Calculated properties

With PET-MAD-S 1.6 (machine-learned potential), we obtain for the (101) surface of Sr4Zn (I4/m) (3.7 Å film) a surface energy σ of 0.5 J/m².
With r2SCAN+SOC, we obtain for the (0 0 1) face of GaAuCa (#12) (10.7 Å film) (remark: doubtful: it includes the strain energy of another functional's geometry) a surface energy σ of 0.7 J/m².
With GGA-PBEsol, we obtain for the (1 0 0) face of ordered In0.5Al0.5As0.5Sb0.5 (#31) (10.8 Å film) a surface energy σ of 0.5 J/m².
With HISS, we obtain for the (1 0 1) face of AgPd4Ca5 (#123) (6.9 Å film) (remark: doubtful: it includes the strain energy of another functional's geometry) a surface energy σ of 1.0 J/m².
Calculations on the (1 1 1) face of Mn (#223) (6.6 Å film) with GGA-PBEsol (remark: doubtful) yield a surface energy σ of 3.2 J/m².
Calculations on the (0 1 0) face of MoCaBa2O6 (#12) (8.8 Å film) with HSE (remark: doubtful: it includes the strain energy of another functional's geometry) yield a surface energy σ of 1.0 J/m².
With HSE, we obtain for the (10-10) surface of Ti5Si (R32) (8.6 Å film) (remark: doubtful: it includes the strain energy of another functional's geometry) a surface energy σ of 2.2 J/m².
With GGA-PBEsol, we obtain for the (1 0 0) face of Sn2Ga2In3 (#12) (15.3 Å film) a surface energy σ of 0.5 J/m².
Calculations on the (0 1 0) face of Al5Zn2Sr (#71) (11.0 Å film) with r²SCAN yield a surface energy σ of 0.9 J/m².
Calculations on the (0 0 1) face of SnZrO4 (#15) (7.6 Å film) with HISS (remark: doubtful: it includes the strain energy of another functional's geometry) yield a surface energy σ of 1.3 J/m².
With r2SCAN+SOC, we obtain for the (11-20) face of ZnCaGe (#194) (6.4 Å film) (remark: doubtful: it includes the strain energy of another functional's geometry) a surface energy σ of 1.2 J/m².
Calculations on the (0 0 1) face of AlPt6Mg5 (#71) (18.7 Å film) with HSE (remark: doubtful: it includes the strain energy of another functional's geometry) yield a surface energy σ of 1.5 J/m².
With PET-OMAD-S (machine-learned potential), we obtain for the (110) surface of Ca3Al2Ge4 (C2/m) (3.8 Å film) a surface energy σ of 0.9 J/m².
With r²SCAN, we obtain for the (1 0 0) face of phi-In2Ag (6.8 Å film) a surface energy σ of 0.6 J/m².
Calculations on the (1 0 0) face of Ca2AsH (#129) (8.7 Å film) with N12 yield a surface energy σ of 0.6 J/m².
With HSE12s+SOC, we obtain for the (001) surface of Mg2Au3Ag4 (C2/m) (8.1 Å film) (remark: doubtful: it includes the strain energy of another functional's geometry) a surface energy σ of 1.1 J/m².
With GGA-PBEsol, we obtain for the (1 0 0) face of PdIr8 (#139) (8.1 Å film) a surface energy σ of 3.4 J/m².
Calculations on the (110) surface of NbPd3Zn2 (P4/mmm) (8.0 Å film) with HSE (remark: doubtful: it includes the strain energy of another functional's geometry) yield a surface energy σ of 1.7 J/m².
Calculations on the (1 0 0) face of Cr3WV2 (#65) (4.1 Å film) with r²SCAN yield a surface energy σ of 3.3 J/m².
Calculations on the (1 0 0) face of Ba2Ca2SbBiS (#107) (10.4 Å film) with r²SCAN yield a surface energy σ of 0.6 J/m².
With LDA, we obtain for the (1 0 0) face of Rh3MnSc2 (#65) (8.7 Å film) (remark: doubtful: it includes the strain energy of another functional's geometry) a surface energy σ of 2.3 J/m².
With LDA, we obtain for the (1 0 0) face of CrNbTe5 (#11) (8.8 Å film) (remark: doubtful: it includes the strain energy of another functional's geometry) a surface energy σ of 0.6 J/m².
With PET-MAD-S 1.6 (machine-learned potential), we obtain for the (1 1 0) face of Zr6C5 (#12) (9.5 Å film) a surface energy σ of 2.6 J/m².
Calculations on the (11-20) face of BiLa2Te (#166) (9.2 Å film) with r2SCAN+D4 yield a surface energy σ of 0.9 J/m².